Compound; Symmetry; Case; Theory; Remark; Specific surface energy [J/m2]
Sr3Ir; Cmcm; (010) surface; vdW-DF-cx; -; 0.37
PbGd4Sb2(101); I-42d, no. 122; -; r²SCAN+rVV10; -; 1.17
Ho6NiBi2; P-62m; (10-10) surface; DFT-r2SCAN; -; 0.91
In2Te2S(150); Imm2, no. 44; -; DFT-r2SCAN; perhaps lowered by a distortion; 0.34
pyrochlore neodymium zirconium oxide(111); -; -; DFT-r2SCAN; -; 1.12
La3B2N5; P21/c; (100) surface; DFT-r2SCAN; -; 1.24
Co3Fe3Ge2(100); Pmmm, no. 47; -; DFT-r2SCAN; -; 2.01
CaNd2Te4; I-42d; (112) surface; r²SCAN+rVV10; perhaps lowered by a distortion; 0.71
Ni6HfSi4(10-10); P-6m2, no. 187; nonmagnetic calculation; DFT-r2SCAN; -; 2.06
Ti3Zr12Pb16AgO48(1-10); P1, no. 1; -; DFT-r2SCAN; -; 0.98
Ti2AlC MAX phase; P63/mmc; (0001) surface; DFT-r2SCAN; -; 2.16
cubic strontium tin oxide(211); -; -; r²SCAN+rVV10; -; 1.68
Zr7Pt3; P63mc; (0001) surface; DFT-r2SCAN; -; 1.76
GaSm3S6(010); Pnnm, no. 58; -; DFT-r2SCAN; -; 0.71
Th5Ge4Se; Immm; (011) surface; r²SCAN+rVV10; -; 1.31
GaCuGeTe4(101); I-4, no. 82; -; r²SCAN+rVV10; -; 0.54
Y3SiN2; P63/mmc; (21-30) surface; r²SCAN+rVV10; -; 1.39
Ta4BeB3; Pmm2; (013) surface; DFT-r2SCAN; -; 3.73
AlY3N(100); Pm-3m, no. 221; -; DFT-r2SCAN; -; 1.20
CuNd2RbS4(130); Cmcm, no. 63; -; r²SCAN+rVV10; -; 0.58
BiLa3O(111); Pm-3m, no. 221; -; r²SCAN+rVV10; -; 0.99
ullmannite-type NiSbSe(201); -; nonmagnetic calculation; r²SCAN+rVV10; -; 0.83
ReY3C3(010); Cmcm, no. 63; -; DFT-r2SCAN; -; 1.29
GaBa2N(001); Cmcm, no. 63; -; DFT-r2SCAN; perhaps lowered by a distortion; 0.17
NaHf3N4; Cmmm; (100) surface; DFT-r2SCAN; -; 1.30
Ti2La3N6(114); I4/mmm, no. 139; -; DFT-r2SCAN; -; 1.30
Ga3Pd2Ce(21-30); P6/mmm, no. 191; -; DFT-r2SCAN; -; 1.23
hexagonal cadmium monosulfide(11-20); -; -; DFT-r2SCAN; -; 0.43
Heusler GaNbNi2(311); -; nonmagnetic calculation; DFT-PBEsol; -; 2.30
Fe2TlNa3O6(10-1); C2/m, no. 12; -; r²SCAN+U; -; 0.61
cubic perovskite PaKO3(100); -; -; DFT-r2SCAN; may be polar; 1.43
Ga2ZnGeN4(112); I-42m, no. 121; -; r²SCAN+rVV10; may be polar; 2.75